Simulation summary

(101)-oriented α-cristobalite SiO$_{2}$ with surface concentrations of 2.4 × 10¹⁴ OSi(CH3)3/cm² and 2.4 × 10¹⁴ OH/cm², C atom (in a molecule with no bond to the surface; bonded to 2 O and C) of intact adsorbed tBuCOOH, coverage 0.61 per nm² by HSE06 ΔSCF on r2SCAN+rVV10 geometries (remark: its lab check passed, but had no case like this; one of several forms of this termination; at best metastable, as a reacted form is lower) => C 1s BE (vs. E$_{vac}$ of the adsorbate-free surface, one-point calibration to experiment) 293.97 eV
uncovered monoclinic HfO$_{2}$ ($\bar{1}$11), ligand transfer O* + SiF4 → O-SiF3* + F*, which hands F to a top Hf atom (originally bonded to 6 O), 1.31 nm² cell by rev-vdW-DF2//r2SCAN+rVV10 (remark: not checked against measurements; a higher saddle may lie on the way; the saddle covers only a later part of the step) => ΔE‡ relative to the adsorbed state 0.08 eV, energy of the transition state relative to the isolated reactants -1.53 eV
reaction SiH3CH3* → SiH2CH3* + H* on Si-terminated MnP-type RhSi(011) (axes b < a < c) precovered with 8.8 CH3 per nm², 1.58 nm² cell by harmonic transition-state theory on optB88-vdW//rev-vdW-DF2 (remark: the same calculation in rev-vdW-DF2 missed its lab check on clean surfaces' barriers; the layer has a lower arrangement that the search missed; the barrier may be too high, as the path starts above the reactants' lowest state; counts from the reactant's rearranged layer; the top may be too high, as its layer is in a higher form than the reactant's; the search may have missed a lower arrangement of the layer) => decadic logarithm of the reactive sticking coefficient at 300 °C in the absence of blocking by the layer -14.1
clean wz-ZnO(10$\bar{1}$0) surface, F atom (in C5HF6O2; bonded to C; one of 6 alike) of reacted hexafluoroacetylacetone (enol) (split into C5HF6O2 (on Zn) and H (on O)), coverage 0.75 per nm² by HSE06 ΔSCF on r2SCAN+rVV10 geometries (remark: not checked against measurements; other products may be lower) => F 1s binding energy shift with respect to F bonded to C in Hhfac vapor, average of 6 like atoms -1.40 eV
monoclinic zirconia, N at the O position, on the O site with 3 Zr neighbours at a mean 2.09 Å, net spin 0 μB at charge +3 and 1 μB at charge +2, in a metastable form at charge +3 by HSE06 hybrid DFT (remark: one charge is never the lowest (negative U); a lower electronic state was found; the host also self-traps holes; such barriers missed their lab check, and real ones can be far lower) => classical hole-capture energy barrier from the crossing of the configuration-coordinate curves, initial charge +2 0.07 eV, Marcus-theory energy barrier to hole capture, initial charge +2 0.08 eV
amorphous In-Ga-Zn oxide (In:Ga:Zn = 4:1:1), O atom (bonded to 2 In and 1 Ga at 1.79 to 2.14 Å), defect-free, quenched sample 6 by r2SCAN with semicore states (remark: such values missed their lab check; a learned potential made the glass) => ¹⁷O quadrupolar coupling constant C_Q 5.28 MHz
aqueous oxidation of the Si(OH)$_{2}$-Si back bond at an edge site of an H-capped Si10 cluster modelling silicon (100), by H$_{2}$O$_{2}$ with NH$_{3}$, 3 further explicit waters, etchant at 1 mol/L, its parts already together, multistep oxidation by ωB97M-V/SMD//B3LYP-D4 (remark: this method missed its lab check) => electronic energy of the entrance-channel complex relative to the separated-reactant asymptote -58.2 kJ/mol, electronic energy change from the separated reactants to the first transition state (forming the Si-O bond) -32.4 kJ/mol, ΔE$_{elec}$ of the intermediate (adduct) vs. separated reactants -54.1 kJ/mol, E$_{el}$(TS2) − E$_{el}$(separated reactants) for Si-O bond formation, Si-Si and O-O bond cleavage and H transfer -31.3 kJ/mol, ΔE$_{elec}$ of the product complex vs. separated reactants -575.1 kJ/mol
ferroelectric Pca2_1 Hf$_{0.5}$Zr$_{0.5}$O$_{2}$(001) film sandwiched between W(110) electrodes under short-circuit conditions, 8 cation planes thick, ordered alloy, at +1% biaxial strain, bcc W strained to fit the film, abrupt single-domain model, polarization counted from cubic fluorite by RPBE on r2SCAN+rVV10 geometries (remark: the same calculation in r2SCAN+rVV10 missed its lab check; includes any change in the interface's bonding) => ferroelectric modulation of the electron barrier height (polarisation away from minus towards the electrode) -0.51 eV